BFe6GeSi in P-6 was studied in HSE06 (remark: doubtful: it includes the strain energy of another functional's geometry), where its formation energy referenced to the P-62m phases of Fe6BGe2 and Fe6BSi2 equals -5.586 meV atom⁻¹.